formula  symmetry  system  theory  remark  result
cubic La7In  Fm-3m  neutral In antisite on the La site (In_La) (next to 2 In and 10 La), simulation box of 32 atoms  mBEEF  -  near-Fermi-level density of states (DOS, window half-width ≈ 0.4 eV) 1.393 states/eV per atom
rhombohedral CuNbSe3  R-3  -  r2SCAN  -  near-Fermi-level density of states (DOS, window half-width ≈ 0.4 eV) 0.392 states/eV per atom
tetragonal La2Cu3CdSn4  P-4m2  -  r²SCAN-L  doubtful  near-Fermi-level density of states (DOS, window half-width ≈ 0.4 eV) 0.310 states/eV per atom
orthorhombic V2CuNi5  Cmmm  -  r2SCAN  -  near-Fermi-level density of states (DOS, window half-width ≈ 0.4 eV) 0.767 states/eV per atom
tetragonal TiWRu3Co3  P-4m2  -  HSEsol  -  near-Fermi-level density of states (DOS, window half-width ≈ 0.4 eV) 0.653 states/eV per atom
trigonal Pt5S5Se4Te  P3m1  neutral Pt antisite on the Se site (Pt_Se) (site 3 of 4), simulation box of 45 atoms  rVV10  -  near-Fermi-level density of states (DOS, window half-width ≈ 0.4 eV) 0.262 states/eV per atom
tetragonal ZnAl  P4/mmm  Cd atom occupying a Zn lattice site (Cd_Zn), sublattice concentration 1/16  HSE06  -  near-Fermi-level density of states (DOS, window half-width ≈ 0.4 eV) 0.298 states/eV per atom
Ca3La3Pd4  C2  -  AM05  -  near-Fermi-level density of states (DOS, window half-width ≈ 0.4 eV) 0.755 states/eV per atom
CaTi3Bi4  Fmmm  Zr substituting for Ca, 1 in 4  r²SCAN+rVV10  -  near-Fermi-level density of states (DOS, window half-width ≈ 0.4 eV) 0.469 states/eV per atom
triclinic Fe2B2O5  P-1  neutral O monovacancy (V_O) (site 5 of 5), simulation box of 36 atoms  LDA  -  near-Fermi-level density of states (DOS, window half-width ≈ 0.4 eV) 0.281 states/eV per atom; spin polarization P close to the Fermi level -99.57 %; total magnetic moment per cell 32 μB; largest on-site spin moment 3.602 μB
monoclinic Ba3Zn4Ga2  C2/m  -  r2SCAN  -  near-Fermi-level density of states (DOS, window half-width ≈ 0.4 eV) 0.820 states/eV per atom
monoclinic FeCo3B4  Pm  Ga atom occupying a Co lattice site (Ga_Co) (site 1 of 3), sublattice concentration 1/12  PBEsol  -  near-Fermi-level density of states (DOS, window half-width ≈ 0.4 eV) 0.461 states/eV per atom; total magnetic moment per cell 0.000 μB; largest on-site spin moment 0.000 μB
Heusler HfCo2Al  -  neutral Co antisite on the Al site (Co_Al), simulation box of 32 atoms  PBEsol  -  near-Fermi-level density of states (DOS, window half-width ≈ 0.4 eV) 0.667 states/eV per atom; spin polarization P close to the Fermi level 8.11 %; total magnetic moment per cell 9.709 μB; largest on-site spin moment 1.661 μB
hexagonal LaAgCuZn3  P-6m2  neutral Cu monovacancy (V_Cu), simulation box of 36 atoms  PBEsol  -  near-Fermi-level density of states (DOS, window half-width ≈ 0.4 eV) 0.502 states/eV per atom
TiPdTe4  P-3m1  -  TASK  -  near-Fermi-level density of states (DOS, window half-width ≈ 0.4 eV) 0.517 states/eV per atom
trigonal Mg3Cu2Zn2P4  P-3m1  S atom occupying a P lattice site (S_P) (3-fold site), sublattice concentration 1/12  SOGGA  -  near-Fermi-level density of states (DOS, window half-width ≈ 0.4 eV) 0.152 states/eV per atom
tetragonal AgCu2AlS4  I-42m  Cd atom occupying an Al lattice site (Cd_Al), sublattice concentration 1/4  SOGGA11  -  near-Fermi-level density of states (DOS, window half-width ≈ 0.4 eV) 0.699 states/eV per atom
Lu4NO3  Pm-3m  -  AM05  -  near-Fermi-level density of states (DOS, window half-width ≈ 0.4 eV) 0.310 states/eV per atom
monoclinic CaPd4Au8  C2/m  neutral Ca antisite on the Pd site (Ca_Pd), simulation box of 26 atoms  r2SCAN  -  near-Fermi-level density of states (DOS, window half-width ≈ 0.4 eV) 0.348 states/eV per atom
orthorhombic Ti8NbWN10  Cmmm  -  mBEEF  -  near-Fermi-level density of states (DOS, window half-width ≈ 0.4 eV) 0.442 states/eV per atom
orthorhombic MgIrZn  Imma  Au atom occupying an Ir lattice site (Au_Ir), 8.33% Au-doped  r²SCAN+D3(BJ)  -  near-Fermi-level density of states (DOS, window half-width ≈ 0.4 eV) 0.462 states/eV per atom
rhombohedral SrMg2Pt  R3m  Ir atom occupying a Pt lattice site (Ir_Pt), sublattice concentration 1/8  r2SCAN  -  near-Fermi-level density of states (DOS, window half-width ≈ 0.4 eV) 0.542 states/eV per atom
Ba2SrCa  Cm  Zr substituting for Ca, 1 in 9  rev-vdW-DF2  doubtful: a missing or small moment may come from starting with too little spin, or none  near-Fermi-level density of states (DOS, window half-width ≈ 0.4 eV) 1.398 states/eV per atom
rhombohedral Sc4IrNi2  R-3m  -  rMS-RPBEl  -  near-Fermi-level density of states (DOS, window half-width ≈ 0.4 eV) 0.568 states/eV per atom